Calculated properties

crystal	case	method	remark	result
melt-quenched amorphous InGaZnO$_{4}$ (quench rate 270 K/ps)	O atom (neighbours Zn at 1.91 Å (which has 4 O), In at 2.11 Å (5 O), In at 2.15 Å (3 O); 3.48 Å from the defect) at an O vacancy holding one H (charge -1; as H on metal; the missing O was bonded to 2 In and 1 Ga; nearest metals Zn at 1.7 Å, In at 2.0 Å, In at 2.5 Å, Zn at 3.0 Å and Ga at 3.5 Å)	LAK on r2SCAN geometries	such values missed their lab check; a learned potential made the glass; it may ionize in a larger cell; metals trap two of the electrons, and in HSE06 such forms are almost never as stable as charge +1	¹⁷O C_Q 4.81 MHz; asymmetry η$_{Q}$ of the quadrupole coupling tensor 0.44
amorphous 10:1:1 indium-gallium-zinc oxide	O atom (bonded to 4 In; 2.76 Å from the defect) at an O vacancy holding one H (charge +1; as H on metal; the missing O was bonded to 2 In, 1 Ga and 1 Zn; nearest metals In at 2.1 Å, Zn at 2.2 Å, In at 2.2 Å, Ga at 2.4 Å and In at 3.6 Å)	HSE06 on r2SCAN geometries	such values missed their lab check; a learned potential made the glass	¹⁷O C_Q 2.80 MHz
In-Ga-O in the amorphous phase (In:Ga at. ratio 1:2)	O atom (bonded to 3 Ga; 1.55 Å from the defect) at an O vacancy (charge 0; the missing O was bonded to 1 In and 2 Ga; nearest metals Ga at 1.6 Å, Ga at 1.8 Å, In at 2.2 Å, Ga at 3.2 Å and Ga at 3.5 Å)	HSE06 on r2SCAN geometries	such values missed their lab check; a learned potential made the glass	¹⁷O C_Q 3.76 MHz
amorphous 2:1:1 indium-gallium-zinc oxide	O atom (bonded to 3 In and 1 Zn; 2.85 Å from the defect) at an O vacancy holding one H (charge +1; as H on metal; the missing O was bonded to 3 In and 1 Zn; nearest metals In at 1.9 Å, In at 2.2 Å, In at 2.3 Å, Ga at 3.5 Å and Zn at 3.5 Å)	HSE06 on r2SCAN geometries	such values missed their lab check; a learned potential made the glass; includes a lasting rearrangement of the glass	¹⁷O C_Q -2.59 MHz
In-Zn-O in the amorphous phase (In:Zn at. ratio 1:3)	O atom (bonded to 2 In and 2 Zn at 1.98 to 2.18 Å), defect-free, melt-quenched sample 2	r2SCAN with semicore states	such values missed their lab check; a learned potential made the glass	¹⁷O C_Q 3.21 MHz
In-Ga-O in the amorphous phase (In:Ga at. ratio 1:1)	O atom (bonded to 2 In and 1 Ga; 3.17 Å from the defect) at interstitial H (charge +1; as a hydroxyl; nearest metals In at 2.6 Å, Ga at 2.8 Å, In at 2.8 Å, Ga at 3.0 Å and Ga at 3.0 Å)	HSE06 on r2SCAN geometries	such values missed their lab check; a learned potential made the glass	¹⁷O C_Q 4.58 MHz
amorphous In-Ga oxide (In:Ga = 1:5)	O atom (bonded to 1 In and 3 Ga at 1.88 to 2.13 Å), defect-free, quenched sample 1	r2SCAN meta-GGA	such values missed their lab check; a learned potential made the glass	¹⁷O C_Q -1.39 MHz; asymmetry η$_{Q}$ of the quadrupole coupling tensor 0.85
amorphous 4:1:1 indium-gallium-zinc oxide	O atom (bonded to 3 In; 1.95 Å from the defect) at interstitial H (charge +1; as a hydroxyl; nearest metals In at 2.7 Å, In at 2.7 Å, In at 2.8 Å, In at 3.0 Å and In at 3.1 Å)	r2SCAN meta-GGA	such values missed their lab check; a learned potential made the glass; the structure isn't a minimum in HSE06; includes a lasting rearrangement of the glass	¹⁷O C_Q 4.30 MHz; asymmetry η$_{Q}$ of the quadrupole coupling tensor 0.65
amorphous 5:1:6 indium-gallium-zinc oxide	O atom (bonded to 2 In and 1 Zn; to 3 In and 1 Zn without the defect; 2.84 Å from the defect) at an O vacancy holding one H (charge +1; as H on metal; the missing O was bonded to 1 In, 1 Ga and 1 Zn; nearest metals Zn at 1.8 Å, Ga at 2.0 Å, In at 2.7 Å, Zn at 3.3 Å and Zn at 3.4 Å)	LAK on r2SCAN geometries	such values missed their lab check; a learned potential made the glass	¹⁷O C_Q 2.92 MHz
amorphous 2:2:1 indium-gallium-zinc oxide	O atom (bonded to 2 In and 2 Ga; 3.67 Å from the defect) at interstitial H (charge -1; as H on metal; nearest metals Ga at 1.8 Å, In at 2.0 Å, In at 2.7 Å, In at 3.0 Å and Ga at 3.0 Å)	r2SCAN meta-GGA	such values missed their lab check; a learned potential made the glass; usually not the lowest form at this charge	¹⁷O C_Q -2.46 MHz; asymmetry η$_{Q}$ of the quadrupole coupling tensor 0.43
amorphous 3:1:1 indium-gallium-zinc oxide	O atom (neighbours Zn at 1.86 Å (which has 3 O), Zn at 1.93 Å (4 O), Zn at 1.94 Å (4 O); 3.38 Å from the defect) at an O vacancy holding one H (charge -1; as H on metal; the missing O was bonded to 2 In and 1 Zn; nearest metals Ga at 1.1 Å, Zn at 1.8 Å, Zn at 2.0 Å, In at 3.3 Å and Zn at 3.4 Å)	r2SCAN meta-GGA	such values missed their lab check; a learned potential made the glass; it may ionize in a larger cell; metals trap two of the electrons, and in HSE06 such forms are almost never as stable as charge +1	¹⁷O C_Q 3.75 MHz; asymmetry η$_{Q}$ of the quadrupole coupling tensor 0.32
amorphous In-Ga oxide (In:Ga = 3:1)	O atom (bonded to 3 In and 1 Ga at 1.87 to 2.26 Å), defect-free, quenched sample 4	LAK on r2SCAN geometries	such values missed their lab check; a learned potential made the glass	¹⁷O C_Q -1.91 MHz
amorphous In-Ga-Zn oxide (In:Ga:Zn = 1:3:2)	O atom (bonded to 1 Ga and 3 Zn; to 1 Ga and 2 Zn without the defect; 3.53 Å from the defect) at interstitial H (charge +1; as a hydroxyl; nearest metals Zn at 2.2 Å, Zn at 2.4 Å, Ga at 2.4 Å, Zn at 2.5 Å and Zn at 2.5 Å)	r2SCAN meta-GGA	such values missed their lab check; a learned potential made the glass	¹⁷O C_Q 2.90 MHz; asymmetry η$_{Q}$ of the quadrupole coupling tensor 0.63
amorphous 5:1:3 indium-gallium-zinc oxide	O atom (bonded to 4 In; 3.89 Å from the defect) at an O vacancy holding one H (charge +1; as H on metal; the missing O was bonded to 3 In and 1 Zn; nearest metals In at 2.0 Å, In at 2.2 Å, Zn at 2.2 Å, In at 2.7 Å and In at 3.5 Å)	LAK on r2SCAN geometries	such values missed their lab check; a learned potential made the glass	¹⁷O C_Q 0.92 MHz
amorphous 1:1:2 indium-gallium-zinc oxide	O atom (bonded to 1 In, 1 Ga and 2 Zn; 3.24 Å from the defect) at interstitial H (charge +1; as a hydroxyl; nearest metals Zn at 2.5 Å, Zn at 2.6 Å, In at 2.7 Å, In at 2.8 Å and Ga at 2.9 Å)	HSE06 on r2SCAN geometries	such values missed their lab check; a learned potential made the glass; includes a lasting rearrangement of the glass	¹⁷O C_Q 2.69 MHz
amorphous 2:1:3 indium-gallium-zinc oxide	O atom (bonded to 3 In and 1 Zn; to 2 In and 2 Zn without the defect; 2.79 Å from the defect) at an O vacancy holding one H (charge -1; as H on metal; the missing O was bonded to 1 In, 2 Ga and 1 Zn; nearest metals Ga at 1.3 Å, In at 1.7 Å, Zn at 2.7 Å, Ga at 3.1 Å and Zn at 3.3 Å)	LAK on r2SCAN geometries	such values missed their lab check; a learned potential made the glass; metals trap two of the electrons, and in HSE06 such forms are almost never as stable as charge +1	¹⁷O C_Q 2.38 MHz
Ga-Zn-O in the amorphous phase (Ga:Zn at. ratio 2:1)	O atom (bonded to 2 Ga and 2 Zn; 3.81 Å from the defect) at an O vacancy holding one H (charge +1; as H on metal; the missing O was bonded to 2 Ga and 2 Zn; nearest metals Ga at 1.8 Å, Zn at 2.1 Å, Ga at 2.4 Å, Zn at 2.6 Å and Ga at 3.4 Å)	LAK on r2SCAN geometries	such values missed their lab check; a learned potential made the glass	¹⁷O C_Q 2.30 MHz
In-Zn-O in the amorphous phase (In:Zn at. ratio 5:1)	O atom (bonded to 3 In at 2.07 to 2.15 Å), defect-free, melt-quenched sample 2	HSE06 on r2SCAN geometries	such values missed their lab check; a learned potential made the glass	¹⁷O C_Q 2.06 MHz
a-In$_{2}$O$_{3}$	O atom (bonded to 3 In; to 4 In without the defect; 3.86 Å from the defect) at interstitial H (charge -1; as a hydroxyl; nearest metals In at 2.6 Å, In at 2.7 Å, In at 2.8 Å, In at 2.9 Å and In at 2.9 Å)	r2SCAN meta-GGA	such values missed their lab check; a learned potential made the glass; it may ionize in a larger cell; metals trap two of the electrons, and in HSE06 such forms are almost never as stable as charge +1; includes a lasting rearrangement of the glass	¹⁷O C_Q 2.49 MHz; asymmetry η$_{Q}$ of the quadrupole coupling tensor 0.43
a-Ga$_{2}$O$_{3}$	O atom (bonded to 3 Ga; 2.90 Å from the defect) at an O vacancy (charge 0; the missing O was bonded to 4 Ga; nearest metals Ga at 1.4 Å, Ga at 2.0 Å, Ga at 2.1 Å, Ga at 2.2 Å and Ga at 3.4 Å)	LAK on r2SCAN geometries	such values missed their lab check; a learned potential made the glass	¹⁷O C_Q 4.56 MHz
amorphous In-Ga-Zn oxide (In:Ga:Zn = 1:2:1)	O atom (bonded to 2 In and 1 Ga; 3.04 Å from the defect) at interstitial H (charge +1; as a hydroxyl; nearest metals Ga at 2.4 Å, In at 2.6 Å, In at 2.7 Å, In at 2.9 Å and In at 3.0 Å)	r2SCAN meta-GGA	such values missed their lab check; a learned potential made the glass	¹⁷O C_Q 4.03 MHz; asymmetry η$_{Q}$ of the quadrupole coupling tensor 0.44
amorphous 3:1:2 indium-gallium-zinc oxide	O atom (bonded to 1 In and 2 Ga; 2.71 Å from the defect) at interstitial H (charge +1; as a hydroxyl; nearest metals Zn at 2.5 Å, Ga at 2.5 Å, In at 2.6 Å, In at 2.8 Å and In at 2.9 Å)	r2SCAN meta-GGA	such values missed their lab check; a learned potential made the glass	¹⁷O C_Q 5.23 MHz; asymmetry η$_{Q}$ of the quadrupole coupling tensor 0.44